First-principles data

r²SCAN+rVV10 run on HfTe [P-6m2] finished: shear modulus μ = 63 GPa, elastic modulus = 160 GPa
r2SCAN run on Mg2CdN2 [I4/mmm] finished: shear modulus μ = 28 GPa, elastic modulus = 76 GPa
PBEsol run on La₂ZnSb₄ [P4̄m2, tetragonal] finished: shear modulus μ = 33 GPa, elastic modulus = 84 GPa
r2SCAN run on CsRb5BaSi8O20 [P1] finished: shear modulus μ = 17 GPa, elastic modulus = 45 GPa
r2SCAN run on MgVN₂ [P2/c, monoclinic] finished: shear modulus μ = 151.1 GPa, elastic modulus = 360 GPa
r2SCAN run on Ag₃Au₃Ge₄Si₆P₁₂ [R3m, rhombohedral] finished: shear modulus μ = 46 GPa, elastic modulus = 117 GPa
r²SCAN+U run on Tm9Cr3Sb4O28 [P2] finished: shear modulus μ = 107 GPa, elastic modulus = 269 GPa
r2SCAN run on FeNi₂Pt [P4/mmm, tetragonal] finished: shear modulus μ = 107 GPa, elastic modulus = 276 GPa
r²SCAN+U run on Mn₃Ta₂O₈ [C2/c, monoclinic] finished: shear modulus μ = 51 GPa, elastic modulus = 137 GPa
r²SCAN+rVV10 run on Li₂GeAs₂ [Fdd2, orthorhombic] finished: shear modulus μ = 25 GPa, elastic modulus = 62 GPa
r²SCAN+U run on FeAl₂O₄ [I4₁/amd, tetragonal] finished: shear modulus μ = 86 GPa, elastic modulus = 227 GPa [expt.: FeAl2O4 (spinel, Fd-3m): shear modulus = 83.95 GPa (298 K, Hill average from single-crystal constants, ultrasonic pulse)]
r²SCAN+rVV10 run on K₂PdP₂ [Cmcm, orthorhombic] finished: shear modulus μ = 15 GPa, elastic modulus = 38 GPa